First-principles data

isolated neutral Ti–Lu atom pair, lowest-lying state found, central collision (b = 0), energy in the centre-of-mass frame; scalar-relativistic ωB97M-V (remark: not checked against measurements); distance of closest approach (at 1 eV) 2.025 Å; distance of closest approach (at 3 eV) 1.812 Å; distance of closest approach (at 10 eV) 1.560 Å; distance of closest approach (at 30 eV) 1.322 Å; distance of closest approach (at 100 eV) 1.055 Å; distance of closest approach (at 300 eV) 0.832 Å
isolated neutral Sc–Co atom pair, lowest-lying state found, central collision (b = 0), energy in the centre-of-mass frame; scalar-relativistic ωB97M-V (remark: not checked against measurements); distance of closest approach (at 1000 eV) 0.507 Å; distance of closest approach (at 3000 eV) 0.3404 Å
an isolated pair of neutral Fe and Te atoms, lowest electronic state found, head-on collision, by centre-of-mass energy; scalar-relativistic LDA (remark: not checked against measurements); distance of closest approach (at 1 eV) 1.751 Å; distance of closest approach (at 3 eV) 1.691 Å; distance of closest approach (at 10 eV) 1.554 Å; distance of closest approach (at 30 eV) 1.357 Å; distance of closest approach (at 100 eV) 1.096 Å; distance of closest approach (at 300 eV) 0.858 Å
an isolated pair of neutral Ne and Ru atoms, lowest electronic state found, head-on collision, by centre-of-mass energy; scalar-relativistic MP2 (remark: not checked against measurements); distance of closest approach (at 1 eV) 2.072 Å; distance of closest approach (at 3 eV) 1.765 Å; distance of closest approach (at 10 eV) 1.448 Å; distance of closest approach (at 30 eV) 1.190 Å; distance of closest approach (at 100 eV) 0.915 Å; distance of closest approach (at 300 eV) 0.682 Å
isolated neutral H–Na atom pair, lowest-lying state found, central collision (b = 0), energy in the centre-of-mass frame; scalar-relativistic LDA (remark: not checked against measurements); distance of closest approach (at 1000 eV) 0.0943 Å
an isolated pair of neutral Cu and Sn atoms, lowest electronic state found, head-on collision, by centre-of-mass energy; scalar-relativistic r2SCAN (remark: not checked against measurements); distance of closest approach (at 1 eV) 1.841 Å; distance of closest approach (at 3 eV) 1.748 Å; distance of closest approach (at 10 eV) 1.570 Å; distance of closest approach (at 30 eV) 1.351 Å; distance of closest approach (at 100 eV) 1.100 Å; distance of closest approach (at 300 eV) 0.867 Å
an isolated pair of neutral Al and P atoms, lowest electronic state found, head-on collision, by centre-of-mass energy; scalar-relativistic MP2 (remark: not checked against measurements); distance of closest approach (at 1 eV) 1.669 Å; distance of closest approach (at 3 eV) 1.578 Å; distance of closest approach (at 10 eV) 1.394 Å; distance of closest approach (at 30 eV) 1.142 Å; distance of closest approach (at 100 eV) 0.832 Å; distance of closest approach (at 300 eV) 0.605 Å
an isolated pair of neutral O and Na atoms, lowest electronic state found, head-on collision, by centre-of-mass energy; scalar-relativistic PBE0 (remark: not checked against measurements); distance of closest approach (at 1000 eV) 0.2924 Å; distance of closest approach (at 3000 eV) 0.164 Å
an isolated pair of neutral Si and I atoms, lowest electronic state found, head-on collision, by centre-of-mass energy; scalar-relativistic LDA (remark: not checked against measurements); distance of closest approach (at 1 eV) 1.824 Å; distance of closest approach (at 3 eV) 1.754 Å; distance of closest approach (at 10 eV) 1.600 Å; distance of closest approach (at 30 eV) 1.378 Å; distance of closest approach (at 100 eV) 1.068 Å; distance of closest approach (at 300 eV) 0.804 Å
isolated neutral Sc–Kr atom pair, lowest-lying state found, central collision (b = 0), energy in the centre-of-mass frame; scalar-relativistic LDA (remark: not checked against measurements); distance of closest approach (at 1 eV) 2.216 Å; distance of closest approach (at 3 eV) 1.972 Å; distance of closest approach (at 10 eV) 1.676 Å; distance of closest approach (at 30 eV) 1.388 Å; distance of closest approach (at 100 eV) 1.068 Å; distance of closest approach (at 300 eV) 0.804 Å
isolated neutral Na–As atom pair, lowest-lying state found, central collision (b = 0), energy in the centre-of-mass frame; scalar-relativistic Hartree-Fock (remark: not checked against measurements); distance of closest approach (at 1 eV) 2.173 Å; distance of closest approach (at 3 eV) 1.916 Å; distance of closest approach (at 10 eV) 1.534 Å; distance of closest approach (at 30 eV) 1.177 Å; distance of closest approach (at 100 eV) 0.890 Å; distance of closest approach (at 300 eV) 0.674 Å
an isolated pair of neutral Mn and Bi atoms, lowest electronic state found, head-on collision, by centre-of-mass energy; scalar-relativistic CCSD(T) (remark: not checked against measurements); distance of closest approach (at 1000 eV) 0.663 Å; distance of closest approach (at 3000 eV) 0.4803 Å
isolated neutral Mn–Se atom pair, lowest-lying state found, central collision (b = 0), energy in the centre-of-mass frame; scalar-relativistic Hartree-Fock (remark: not checked against measurements); distance of closest approach (at 1000 eV) 0.553 Å; distance of closest approach (at 3000 eV) 0.3872 Å
an isolated pair of neutral Co and Cd atoms, lowest electronic state found, head-on collision, by centre-of-mass energy; scalar-relativistic ωB97M-V (remark: not checked against measurements); distance of closest approach (at 1 eV) 2.123 Å; distance of closest approach (at 3 eV) 1.909 Å; distance of closest approach (at 10 eV) 1.637 Å; distance of closest approach (at 30 eV) 1.377 Å; distance of closest approach (at 100 eV) 1.089 Å; distance of closest approach (at 300 eV) 0.837 Å
an isolated pair of neutral Nb and Tc atoms, lowest electronic state found, head-on collision, by centre-of-mass energy; scalar-relativistic PBE0 (remark: not checked against measurements); distance of closest approach (at 1000 eV) 0.670 Å; distance of closest approach (at 3000 eV) 0.4753 Å
isolated neutral I–Tl atom pair, lowest-lying state found, central collision (b = 0), energy in the centre-of-mass frame; scalar-relativistic PBE0 (remark: not checked against measurements); distance of closest approach (at 300 eV) 1.048 Å; distance of closest approach (at 1000 eV) 0.785 Å; distance of closest approach (at 3000 eV) 0.576 Å
isolated neutral Mn–I atom pair, lowest-lying state found, central collision (b = 0), energy in the centre-of-mass frame; scalar-relativistic MP2 (remark: not checked against measurements); distance of closest approach (at 30 eV) 1.419 Å; distance of closest approach (at 100 eV) 1.126 Å; distance of closest approach (at 300 eV) 0.871 Å; distance of closest approach (at 1000 eV) 0.620 Å
an isolated pair of neutral Zr and Bi atoms, lowest electronic state found, head-on collision, by centre-of-mass energy; scalar-relativistic ωB97M-V (remark: not checked against measurements; lacks spin-orbit coupling, which matters here); distance of closest approach (at 1 eV) 2.133 Å; distance of closest approach (at 3 eV) 2.038 Å; distance of closest approach (at 10 eV) 1.844 Å; distance of closest approach (at 30 eV) 1.590 Å; distance of closest approach (at 100 eV) 1.276 Å
isolated neutral In–Ir atom pair, lowest-lying state found, central collision (b = 0), energy in the centre-of-mass frame; scalar-relativistic ωB97M-V (remark: not checked against measurements; lacks spin-orbit coupling, which matters here); distance of closest approach (at 1 eV) 1.990 Å; distance of closest approach (at 3 eV) 1.906 Å; distance of closest approach (at 10 eV) 1.738 Å; distance of closest approach (at 30 eV) 1.517 Å; distance of closest approach (at 100 eV) 1.245 Å
isolated neutral O–Kr atom pair, lowest-lying state found, central collision (b = 0), energy in the centre-of-mass frame; scalar-relativistic ωB97M-V (remark: not checked against measurements); distance of closest approach (at 1000 eV) 0.420 Å; distance of closest approach (at 3000 eV) 0.2716 Å
isolated neutral Ne–Tl atom pair, lowest-lying state found, central collision (b = 0), energy in the centre-of-mass frame; scalar-relativistic Hartree-Fock (remark: not checked against measurements); distance of closest approach (at 300 eV) 0.766 Å; distance of closest approach (at 1000 eV) 0.538 Å; distance of closest approach (at 3000 eV) 0.3666 Å
isolated neutral N–As atom pair, lowest-lying state found, central collision (b = 0), energy in the centre-of-mass frame; scalar-relativistic PBE0 (remark: not checked against measurements); distance of closest approach (at 1000 eV) 0.3883 Å; distance of closest approach (at 3000 eV) 0.2432 Å
an isolated pair of neutral Ti and Rh atoms, lowest electronic state found, head-on collision, by centre-of-mass energy; scalar-relativistic PBE0 (remark: not checked against measurements); distance of closest approach (at 1000 eV) 0.591 Å; distance of closest approach (at 3000 eV) 0.4069 Å
isolated neutral Sn–Bi atom pair, lowest-lying state found, central collision (b = 0), energy in the centre-of-mass frame; scalar-relativistic MP2 (remark: not checked against measurements); distance of closest approach (at 300 eV) 1.045 Å